Cs2KRhF6 (Fm-3m): calculated and measured properties

Lattice constant a
- calculated, HSE06: 9.138 Å
- calculated, r²SCAN: 9.062 Å
- lab: 9.049 Å (elpasolite, powder)

Density
- calculated, HSE06: 4.541 g/cm³
- calculated, r2SCAN+rVV10: 4.78 g/cm³
- calculated, r²SCAN: 4.66 g/cm³
- lab: 4.59 g/cm³ (elpasolite, powder)